{"formula": "Hf₀.₅Zr₀.₅O₂, polar orthorhombic phase (Pca21)", "case": "(101) film at +3% biaxial strain, one quasi-random Hf16Zr16O64 cell, uniform polarization reversal through the tetragonal structure", "xc": "LDA", "remark": "not checked against measurements; the tetragonal structure is distorted", "half the switched polarization along c [μC/cm2]": 47.5}
{"formula": "cation-deficient wurtzite AlN with 2.08% of cation sites vacant to compensate O on 6.25% of anion sites", "case": "(0001) film at +3% biaxial strain, Al47N45O3 cell, uniform polarization reversal through the layered hexagonal structure", "xc": "r2SCAN+rVV10", "half the switched polarization along c [μC/cm2]": 116.6, "mean distance moved by the anions relative to the cations [angstrom]": 1.057, "effective charge per anion over the polarisation reversal path [e]": -2.97}